Computed values

- Si(100)-(2×1), with one Cl on each dimer atom, surface Si atom (bonded to 3 Si, and to Si of the adsorbate; 1.8 Å below the adsorbate-free surface's top heavy atom) beside reacted Si2H6 (split into ClH3Si (with Cl from the slab, with no bond to the surface) and SiH3 (on Si)), coverage 0.85 per nm²: r2SCAN+rVV10 (remark: other products may be lower) smallest bond length d(Si–Si) 2.37 Å, upper end of the Si–Si bond-length range 2.42 Å, Si–Si bond length to the adsorbate 2.36 Å
- pristine (001) facet of C54-type TiSi2, surface Si atom (bonded to 2 Si and 4 Ti, and to C of the adsorbate; level with the adsorbate-free surface's top heavy atom) beside intact adsorbed CF3COOH, 0.64 nm⁻² coverage: r2SCAN+rVV10 (remark: the thin slab distorts; the surface is metastable, as it has a lower form) smallest bond length d(Si–Si) 2.51 Å, upper end of the Si–Si bond-length range 2.53 Å, min. Si-Ti bond distance 2.61 Å, Si-Ti bond length (max) 2.91 Å, Si(surface)-C(adsorbate) bond distance 1.99 Å